DFT results

CHCCH* + O* -> CHCC* + OH* on Mo (321) by rev-vdW-DF2 (remark: not checked against measurements) → energy change of the surface reaction, each species adsorbed on its own 0.29 eV
amorphous SiBCN with 8 at.% H (Si28B24N54C8H10 model), reaction Si-C + HF → Si-F + H-C of one molecule with one Si-C bond, at one 1.77 Å bond picked for a low product, with the attacked Si bonded to 2 N and 1 C, and the leaving C to 1 B and 2 Si at angles of 110° and 117° to the bond by PBE0-D3(BJ) on r²SCAN+rVV10 geometries (remark: the same calculation in r2SCAN+rVV10 missed its lab check on reaction energies; the glass is a bond-switching model; other bonds change too; this glass's gap and easiest reactions may be those of defects; the molecule splits at another bond first; the attacked bond doesn't fully break) → net reaction energy E_rxn (reference: molecule in vacuum and empty glass matrix, negative values favorable) -3.47 eV
NH2/NH3-terminated AlN(0001), with NH2 on 3/4 and NH3 on 1/4 of the topmost Al atoms, reaction N-H* + Ru(EtCp)(NC4H4) → N-Ru(NC4H4)* + EtCpH (Ru(EtCp)(NC4H4) = (ethylcyclopentadienyl)(pyrrolyl)ruthenium), 1.00 nm² cell by optB88-vdW//r²SCAN+rVV10 (remark: not checked against measurements; the polar slab has an unscreened field) → reaction energy from the separated reactants to the adsorbed products -0.49 eV
Cl-terminated α-cristobalite SiO2(101) (4.9 Cl/nm²), reaction Mo(CO)6 → Mo(CO)5* + CO, 1.63 nm² cell by ωB97M-V//r²SCAN+rVV10 (remark: not checked against measurements) → reaction energy from the separated reactants to the adsorbed products 0.59 eV, reaction energy including product desorption, relative to the separated reactants 0.78 eV, desorption energy of the gaseous by-product 0.19 eV
decomposition of C2H5* into C2H4* and H* over Ni/Si-terminated NiSi(010) (lattice constants ordered b < a < c) by RPBE//rev-vdW-DF2 (remark: not checked against measurements) → energy change of the surface reaction, each species adsorbed on its own -0.22 eV
amorphous-phase Al2O3, reaction Al-O + H2O → Al-OH + H-O of one molecule with one Al-O bond, lowest found in a search over such bonds by PBE0-D3(BJ) on r²SCAN+rVV10 geometries (remark: the same calculation in r2SCAN+rVV10 missed its lab check on reaction energies; a learned potential made the glass; the search is unsure in glasses with a metal; the attacked bond doesn't fully break; includes a lasting rearrangement of the glass) → net reaction energy E_rxn (reference: molecule in vacuum and empty glass matrix, negative values favorable) -1.01 eV
the reaction CHCHCHCHC* → CCHCHCHC* + H* on Si-terminated hexagonal MoSi2(10-11) by optB88-vdW//rev-vdW-DF2 (remark: not checked against measurements) → energy change of the surface reaction, each species adsorbed on its own 0.24 eV
hydrogenated amorphous silicon carbonitride (SiCN:H) with 39% H (modelled as Si36N22C28H54), reaction Si-H + H2S → Si-SH + H2 of one molecule with one Si-H bond, lowest found in a search over such bonds by r²SCAN on r²SCAN+rVV10 geometries (remark: the same calculation in r2SCAN+rVV10 missed its lab check on reaction energies; the glass is a bond-switching model) → overall reaction energy from the separated molecule and glass to the reacted glass and gaseous by-product (negative if exothermic) -0.59 eV
elementary step RuO(C6H6)* + * → Ru(C6H6)* + O* on Ru(10-15) by RPBE//rev-vdW-DF2 (remark: this method puts whole depositions too far uphill; a bond is so stretched that an adsorbate may be little more than its pieces) → energy change of the surface reaction, each species adsorbed on its own -0.73 eV
*AlHF → *AlF + *H on the Al/Co-terminated CoAl(110) facet by rev-vdW-DF2 (remark: this method puts whole depositions too far uphill) → energy change of the surface reaction, each species adsorbed on its own -0.17 eV
Si0.5Ge0.5(100)-(2×1), with one F on each dimer atom, etch step (*Ge)2GeF2 + H(g) → (*Ge)GeHF2 + *Ge• (H• breaking the Ge-Ge back bond; once the site has reacted with 1 F2), 1.22 nm² cell by HSE06-D3(BJ)//r²SCAN+rVV10 with a CCSD(T) cluster correction (remark: not checked against measurements; its electronic state is in doubt; one random arrangement of the alloy) → reaction energy relative to the separated reactants -1.30 eV
the reaction H2* + Br* → HBr* + H* on W(110) by RPBE//rev-vdW-DF2 (remark: not checked against measurements) → energy change of the surface reaction, each species adsorbed on its own 1.33 eV